At the r2SCAN with the gap of HSE06, with independent particles level, monoclinic gallium aluminum nitride (GaAl₃N₄) (space group Cm) shows an imaginary refractive index k of the film at 193 nm of 0.22 and an optical constant n of the film at a wavelength of 193 nm of 2.58.
According to r2SCAN, the (011) face of orthorhombic zirconium silicide (Zr₂Si₃) (space group Pmmn) has a workfunction of 4.30 eV.